First-principles data

formula	symmetry	case	functional	remark	result	experiment
ordered MgGa0.5Al1.5O4	No. 160	-	mBJ	-	theoretical bandgap 5.8 eV	-
Cu-Ni-Al compound CuNiAl12	No. 148	-	r2SCAN	-	cell parameter a 7.309 Å; unit-cell edge length c 13.58 Å; density 3.537 g/cm^3; average distance from each atom to its closest neighbor 2.698 Å	-
yttrium fluoride	No. 194	-	PBEsol	-	density 5.319 g/cm^3; average distance from each atom to its closest neighbor 2.257 Å; cell parameter a 3.902 Å; unit-cell edge length c 6.909 Å; mean Y-site bond distance (CN = 11) 2.416 Å	YF3 (Pnma): density = 5.069 g/cm³
PdNiSn2	P4mm	+1.5% biaxial strain in the (001) plane	r2SCAN	-	perpendicular strain ε⊥ along the (001) normal -0.795 %	-
Ta-Nb-Mo-W compound TaNb2MoW12	No. 69	at a pressure of 4 GPa	r2SCAN	-	cell parameter a 6.342 Å; unit-cell parameter b 9.000 Å; unit-cell edge length c 17.93 Å; density 17.32 g/cm^3; average distance from each atom to its closest neighbor 2.731 Å; shortest bond length from Ta to its first coordination sphere 2.753 Å	-
cesium copper bromide (CsCu2Br3)	No. 63	-	rSCAN	doubtful: it includes the strain energy of another functional's geometry	ΔHf -1.0 eV per atom	-
cesium silver gold selenide (Cs2AgAuSe2)	No. 187	-	r2SCAN	-	G_VRH 14.82 GPa; Hill Young's modulus EH 38.62 GPa; elastic constant C11 67.09 GPa; elastic constant C12 41.08 GPa; elastic constant C13 13.66 GPa; elastic constant C33 42.37 GPa	-
cobalt platinum arsenide (CoPtAs)	No. 216	-	HSEsol	-	net spin moment 0.5 μB per atom	-
ruthenium titanium oxide (RuTi2O6)	No. 149	-	TPSS	-	electronic DOS in a window of about ±0.2 eV centered on the Fermi energy 0.323 states/eV per atom; spin polarization near the Fermi level -86.37 %; maximum local spin moment 1.273 μB	-
InAl5As4P2	No. 156	at a pressure of 4 GPa	r2SCAN	-	median photon energy hν for optical transitions 5.040 eV	-
Cd3SbCl3	No. 6	-	r2SCAN+D4	-	ΔHf -0.9 eV per atom	-
KBaAs	P-62m	on the lattice of KBaSb	PET-OMat-S (machine-learned potential)	-	elastic constant C11 -14.53 GPa; elastic constant C12 48.58 GPa; elastic constant C13 3.89 GPa; elastic constant C33 29.74 GPa; elastic constant C44 5.45 GPa	-
SrCF	No. 12	(001)-plane biaxial strain: -4.5%	HSE06	-	cell parameter a 6.896 Å; unit-cell parameter b 3.927 Å; unit-cell edge length c 7.549 Å; density 3.870 g/cm^3; average distance from each atom to its closest neighbor 2.051 Å; shortest bond length from C to its first coordination sphere 1.245 Å	-
ZnCd4S4Se	P1	-	Stillinger-Weber (force field)	-	atomic volume 24 A^3/atom	-
cesium scandium mercury fluoride (CsScHgF6)	No. 149	-	SevenNet-0 (machine-learned potential)	-	G_VRH 8.13 GPa; Hill Young's modulus EH 21.75 GPa; elastic constant C11 44.97 GPa; elastic constant C12 29.08 GPa; elastic constant C13 12.49 GPa; elastic constant C33 23.48 GPa	-
bcc antimony	-	at a pressure of 1 GPa	vdW-DF	-	theoretical bandgap 0.0 eV	Sb (amorphous) at ambient pressure: band gap = 0.1 eV
zirconium nitride	No. 189	-	RPA@r2SCAN	-	ΔHf -1.5 eV per atom	ZrN (Fm-3m): formation enthalpy = -365.3 kJ/mol (298.15 K)
technetium hexafluoride	No. 148	at a pressure of 1 GPa	LDA	-	electronic DOS in a window of about ±0.2 eV centered on the Fermi energy 1.611 states/eV per atom	-
Pb2HgSSe2	No. 107	-	HSE06	-	theoretical bandgap 0.0 eV	-
ordered GeSe0.5Te0.5	-	freestanding sheet, uniaxial Δa/a0 = +1.5%, with a the shortest lattice vector	HSE12s	-	theoretical minimum direct band gap 1.022 eV; hole effective mass (harmonic mean over directions) 0.112 mₑ	-
hafnium nickel carbide (Hf3NiC)	No. 63	-	BEEF-vdW	-	electronic DOS in a window of about ±0.2 eV centered on the Fermi energy 0.682 states/eV per atom	-
Pb3SnS2Se2	No. 25	-	HSE06	-	cell parameter a 4.250 Å; unit-cell parameter b 6.049 Å; unit-cell edge length c 8.598 Å; density 7.230 g/cm^3; average distance from each atom to its closest neighbor 2.928 Å; shortest bond length from Pb to its first coordination sphere 2.944 Å	-
Ti2CuAl	Pmmm	-	optB88-vdW	-	electronic DOS in a window of about ±0.2 eV centered on the Fermi energy 0.886 states/eV per atom	-
tantalum platinum aluminum germanide (TaPt2Al2Ge)	No. 139	-	HSE06	-	theoretical bandgap 0.0 eV	-
Co-Pt-Pd-Al compound Co3PtPd3Al	No. 15	-	BEEF-vdW	-	electronic DOS in a window of about ±0.4 eV centered on the Fermi energy 1.072 states/eV per atom; spin polarization near the Fermi level -67.50 %; maximum local spin moment 1.724 μB	-
BaCoC2O6	No. 166	ferromagnetic configuration	r2SCAN	-	cell parameter a 5.029 Å; unit-cell edge length c 16.66 Å; density 4.317 g/cm^3; average distance from each atom to its closest neighbor 1.527 Å	-
gold indium selenide (AuInSe2)	No. 166	-	LDA	-	atomic volume 26 A^3/atom	-
GaB2NSb2	P3m1	-	rMS-RPBEl	-	electronic DOS in a window of about ±0.2 eV centered on the Fermi energy 0.085 states/eV per atom	-
As2Sb2Te3	R-3m	-	HSE06	-	theoretical bandgap 0.0 eV	-
Zr4SnC2Sb	No. 187	at a pressure of 6 GPa	AM05	-	electronic DOS in a window of about ±0.2 eV centered on the Fermi energy 0.462 states/eV per atom	-
Ni-Ag-Cu-Bi compound Ni5AgCu4Bi2	No. 8	-	SOGGA	doubtful: it includes the strain energy of another functional's geometry	ΔHf 0.2 eV per atom	-
CuNi2In2	P-3m1	on the lattice of CuAu2In2	r2SCAN	-	average distance from each atom to its closest neighbor 2.630 Å; mean Ni-site bond distance (CN = 11) 2.844 Å	-